Relaxed structures from a DFT study of these cases:
- H in place of one Pd atom in the top plane of the Pd(111) surface; H sits at the side of the vacancy
- H in place of one Pd atom 2.3 Å below the Pd(111) surface; H sits at the side of the vacancy
- H in place of one Pd atom 4.5 Å below the Pd(111) surface; H sits at the side of the vacancy

They can include metastable forms, forms that only their symmetry keeps from distorting, and reference structures, such as a clean host or a free molecule. Many lattices were held, and may come from another functional. Learned potentials proposed many of the starting structures, and made any amorphous part.

A slab (1 H and 53 Pd atoms), relaxed in rev-vdW-DF2 with the first 18 atoms held:
54
Lattice="8.2915 0 0 -4.1457 7.1806 0 0 0 24.8" pbc="T T F"
Pd 0 1.596 5.5
Pd 2.764 1.596 5.5
Pd 5.528 1.596 5.5
Pd -1.382 3.989 5.5
Pd 1.382 3.989 5.5
Pd 4.146 3.989 5.5
Pd -2.764 6.383 5.5
Pd 0 6.383 5.5
Pd 2.764 6.383 5.5
Pd 1.382 0.798 7.757
Pd 4.146 0.798 7.757
Pd 6.91 0.798 7.757
Pd 0 3.191 7.757
Pd 2.764 3.191 7.757
Pd 5.528 3.191 7.757
Pd -1.382 5.585 7.757
Pd 1.382 5.585 7.757
Pd 4.146 5.585 7.757
Pd -0.001 0 9.997
Pd 2.766 0 10.004
Pd 5.527 0.002 10.005
Pd 1.385 2.389 9.999
Pd 4.146 2.393 10.011
Pd 6.907 2.392 10.005
Pd 0 4.787 9.996
Pd 2.769 4.786 9.999
Pd 5.528 4.785 10.004
Pd -0.003 1.596 12.247
Pd 1.386 3.987 12.235
Pd -2.766 6.384 12.244
Pd 2.762 6.384 12.247
Pd 2.768 1.598 12.27
Pd 5.522 1.598 12.272
Pd -1.384 3.989 12.255
Pd 4.146 3.984 12.27
Pd -0.001 6.384 12.255
Pd 1.378 0.802 14.48
Pd 4.14 0.826 14.549
Pd 6.897 0.805 14.497
Pd -0.004 3.199 14.485
Pd 2.777 3.184 14.538
Pd 5.5 3.182 14.549
Pd -1.389 5.589 14.486
Pd 1.373 5.584 14.485
Pd 4.14 5.586 14.48
Pd 0.003 -0.001 16.719
Pd 2.751 0.011 16.729
Pd 1.387 2.402 16.721
Pd -0.008 4.793 16.746
Pd 2.76 4.78 16.722
Pd 5.513 4.795 16.729
Pd 5.509 0 16.76
Pd -1.391 2.412 16.76
H 5.499 1.613 17.342

A slab (1 H and 53 Pd atoms), relaxed in rev-vdW-DF2 with the first 18 atoms held:
54
Lattice="8.2915 0 0 -4.1457 7.1806 0 0 0 24.8" pbc="T T F"
Pd 0 1.596 5.5
Pd 2.764 1.596 5.5
Pd 5.528 1.596 5.5
Pd -1.382 3.989 5.5
Pd 1.382 3.989 5.5
Pd 4.146 3.989 5.5
Pd -2.764 6.383 5.5
Pd 0 6.383 5.5
Pd 2.764 6.383 5.5
Pd 1.382 0.798 7.757
Pd 4.146 0.798 7.757
Pd 6.91 0.798 7.757
Pd 0 3.191 7.757
Pd 2.764 3.191 7.757
Pd 5.528 3.191 7.757
Pd -1.382 5.585 7.757
Pd 1.382 5.585 7.757
Pd 4.146 5.585 7.757
Pd 0.001 0.001 9.995
Pd 2.764 0.003 10.002
Pd 5.527 0.002 10.001
Pd 1.384 2.393 10.001
Pd 4.146 2.394 10.011
Pd 6.906 2.395 10.006
Pd 0 4.788 9.996
Pd 2.765 4.786 10
Pd 5.527 4.784 10.006
Pd 0.004 1.597 12.244
Pd 1.385 3.991 12.247
Pd -2.761 6.385 12.244
Pd 0.002 6.385 12.247
Pd 2.767 6.385 12.238
Pd 2.769 1.598 12.266
Pd 5.525 1.601 12.27
Pd -1.384 3.988 12.261
Pd 4.149 3.984 12.27
Pd 1.388 0.799 14.483
Pd 4.145 0.817 14.536
Pd 6.913 0.797 14.48
Pd 0.007 3.193 14.49
Pd 2.781 3.179 14.534
Pd -1.375 5.587 14.491
Pd 1.386 5.586 14.476
Pd 4.148 5.584 14.481
Pd 5.5 3.173 14.555
H 5.34 3.079 16.506
Pd 0.017 0.005 16.721
Pd 2.783 0.024 16.732
Pd 5.533 0 16.72
Pd 1.418 2.39 16.731
Pd 0.02 4.794 16.749
Pd 2.77 4.785 16.721
Pd -1.347 2.374 16.76
Pd -2.76 4.819 16.761

A slab (1 H and 53 Pd atoms), relaxed in rev-vdW-DF2 with the first 18 atoms held:
54
Lattice="8.2915 0 0 -4.1457 7.1806 0 0 0 24.8" pbc="T T F"
Pd 0 1.596 5.5
Pd 2.764 1.596 5.5
Pd 5.528 1.596 5.5
Pd -1.382 3.989 5.5
Pd 1.382 3.989 5.5
Pd 4.146 3.989 5.5
Pd -2.764 6.383 5.5
Pd 0 6.383 5.5
Pd 2.764 6.383 5.5
Pd 1.382 0.798 7.757
Pd 4.146 0.798 7.757
Pd 6.91 0.798 7.757
Pd 0 3.191 7.757
Pd 2.764 3.191 7.757
Pd 5.528 3.191 7.757
Pd -1.382 5.585 7.757
Pd 1.382 5.585 7.757
Pd 4.146 5.585 7.757
Pd 0 0.002 9.993
Pd 2.768 0.002 10.011
Pd 5.523 0.002 10.011
Pd 1.382 2.393 10.006
Pd 4.146 2.389 10.012
Pd 6.909 2.393 10.006
Pd -2.762 4.786 9.993
Pd 0 4.788 10.006
Pd 2.762 4.786 9.993
Pd 4.146 3.989 12.236
Pd -2.763 6.384 12.236
Pd 2.764 6.384 12.236
Pd 0.001 1.593 12.253
Pd 2.792 1.581 12.283
Pd 5.501 1.581 12.284
Pd -1.384 3.991 12.253
Pd 1.385 3.991 12.253
Pd 0 6.415 12.283
Pd 1.423 0.801 14.465
Pd 6.872 0.802 14.465
Pd 0.002 3.193 14.486
Pd 2.783 3.157 14.465
Pd 5.511 3.157 14.465
Pd -1.359 5.619 14.464
Pd 1.361 5.62 14.465
Pd 4.147 5.587 14.455
H 4.151 0.801 15.931
Pd 0.004 0.003 16.699
Pd -1.376 2.397 16.731
Pd 1.382 2.396 16.731
Pd 4.149 2.411 16.692
Pd -2.759 4.789 16.699
Pd 0.003 4.786 16.731
Pd 2.766 4.788 16.699
Pd -1.39 7.176 16.69
Pd 1.398 7.176 16.692

A slab (1 H and 53 Pd atoms), relaxed in rev-vdW-DF2 with the first 18 atoms held:
54
Lattice="8.2915 0 0 -4.1457 7.1806 0 0 0 24.8" pbc="T T F"
Pd 0 1.596 5.5
Pd 2.764 1.596 5.5
Pd 5.528 1.596 5.5
Pd -1.382 3.989 5.5
Pd 1.382 3.989 5.5
Pd 4.146 3.989 5.5
Pd -2.764 6.383 5.5
Pd 0 6.383 5.5
Pd 2.764 6.383 5.5
Pd 1.382 0.798 7.757
Pd 4.146 0.798 7.757
Pd 6.91 0.798 7.757
Pd 0 3.191 7.757
Pd 2.764 3.191 7.757
Pd 5.528 3.191 7.757
Pd -1.382 5.585 7.757
Pd 1.382 5.585 7.757
Pd 4.146 5.585 7.757
Pd 0.002 0.004 9.994
Pd 2.771 0.003 10.013
Pd 5.527 0.002 10.01
Pd -1.378 2.395 10.006
Pd 1.386 2.394 10.006
Pd 4.148 2.39 10.01
Pd -2.758 4.786 9.994
Pd 0.003 4.79 10.006
Pd 2.764 4.786 9.991
Pd 4.149 3.988 12.234
Pd -2.757 6.385 12.234
Pd 2.766 6.384 12.234
Pd 0.009 1.593 12.257
Pd 2.797 1.582 12.287
Pd 5.511 1.584 12.273
Pd -1.379 3.996 12.257
Pd 1.389 3.992 12.252
Pd 0.006 6.416 12.287
Pd 1.428 0.795 14.47
Pd 6.871 0.788 14.466
Pd -0.001 3.189 14.49
Pd 2.772 3.155 14.469
Pd 5.502 3.159 14.465
Pd -1.36 5.623 14.47
Pd 1.356 5.608 14.468
Pd 4.145 5.582 14.452
H 5.406 1.519 15.731
Pd 1.36 2.378 16.737
Pd 4.098 2.362 16.69
Pd -0.02 4.77 16.737
Pd 2.745 4.772 16.7
Pd 5.513 4.779 16.704
Pd 1.334 7.15 16.692
Pd -1.39 7.171 16.67
Pd 4.135 7.165 16.704
Pd 6.904 2.386 16.762

A slab (1 H and 53 Pd atoms), relaxed in rev-vdW-DF2 with the first 18 atoms held:
54
Lattice="8.2915 0 0 -4.1457 7.1806 0 0 0 24.8" pbc="T T F"
Pd 0 1.596 5.5
Pd 2.764 1.596 5.5
Pd 5.528 1.596 5.5
Pd -1.382 3.989 5.5
Pd 1.382 3.989 5.5
Pd 4.146 3.989 5.5
Pd -2.764 6.383 5.5
Pd 0 6.383 5.5
Pd 2.764 6.383 5.5
Pd 1.382 0.798 7.757
Pd 4.146 0.798 7.757
Pd 6.91 0.798 7.757
Pd 0 3.191 7.757
Pd 2.764 3.191 7.757
Pd 5.528 3.191 7.757
Pd -1.382 5.585 7.757
Pd 1.382 5.585 7.757
Pd 4.146 5.585 7.757
Pd 1.386 2.395 9.999
Pd 4.146 2.388 9.988
Pd 6.908 2.395 9.998
Pd -2.759 4.789 9.988
Pd 0.001 4.814 10.025
Pd 2.76 4.79 9.987
Pd -1.358 7.167 10.025
Pd 1.359 7.167 10.025
Pd 4.147 7.177 9.999
Pd 0.001 1.595 12.236
Pd 2.781 1.561 12.222
Pd 5.513 1.562 12.221
Pd -1.359 4.02 12.221
Pd 1.362 4.019 12.221
Pd 4.147 3.989 12.215
Pd -2.725 6.385 12.221
Pd 2.729 6.385 12.221
H 0.005 6.381 13.611
Pd 4.149 0.801 14.424
Pd 2.766 3.189 14.447
Pd 5.533 3.189 14.446
Pd -1.383 5.582 14.424
Pd 1.39 5.581 14.424
Pd 4.149 5.585 14.447
Pd 1.383 0.798 14.46
Pd 6.915 0.797 14.46
Pd 0.003 3.188 14.46
Pd -1.379 2.392 16.717
Pd 1.387 2.392 16.718
Pd 4.15 2.397 16.711
Pd 0.004 4.788 16.7
Pd 2.773 4.783 16.711
Pd 5.527 4.782 16.71
Pd -4.142 7.177 16.718
Pd -1.375 7.177 16.701
Pd 1.383 7.177 16.701

A slab (1 H and 53 Pd atoms), relaxed in rev-vdW-DF2 with the first 18 atoms held:
54
Lattice="8.2915 0 0 -4.1457 7.1806 0 0 0 24.8" pbc="T T F"
Pd 0 1.596 5.5
Pd 2.764 1.596 5.5
Pd 5.528 1.596 5.5
Pd -1.382 3.989 5.5
Pd 1.382 3.989 5.5
Pd 4.146 3.989 5.5
Pd -2.764 6.383 5.5
Pd 0 6.383 5.5
Pd 2.764 6.383 5.5
Pd 1.382 0.798 7.757
Pd 4.146 0.798 7.757
Pd 6.91 0.798 7.757
Pd 0 3.191 7.757
Pd 2.764 3.191 7.757
Pd 5.528 3.191 7.757
Pd -1.382 5.585 7.757
Pd 1.382 5.585 7.757
Pd 4.146 5.585 7.757
Pd -1.379 2.4 10
Pd 1.379 2.4 9.999
Pd 4.146 2.391 9.982
Pd -2.758 4.79 9.992
Pd 0 4.814 10.029
Pd 2.759 4.789 9.992
Pd -1.363 7.166 10.018
Pd 1.364 7.166 10.018
Pd 4.146 7.176 10.007
Pd 0 1.596 12.245
Pd 2.756 1.572 12.217
Pd 5.534 1.57 12.218
Pd -1.355 4.027 12.234
Pd 1.354 4.028 12.234
Pd 4.146 3.993 12.219
Pd -2.726 6.378 12.233
Pd 2.726 6.378 12.233
H 4.144 0.524 12.65
Pd -1.36 5.586 14.426
Pd 1.358 5.586 14.426
Pd 1.379 0.784 14.474
Pd 4.144 0.758 14.454
Pd 6.911 0.784 14.475
Pd -0.001 3.183 14.472
Pd 2.759 3.185 14.453
Pd 5.53 3.185 14.454
Pd 4.145 5.583 14.453
Pd 1.383 2.381 16.727
Pd 4.145 2.391 16.72
Pd 6.906 2.382 16.727
Pd -0.001 4.782 16.701
Pd 2.769 4.775 16.709
Pd 5.52 4.775 16.709
Pd -1.381 7.164 16.715
Pd 1.379 7.164 16.715
Pd 4.144 7.168 16.735
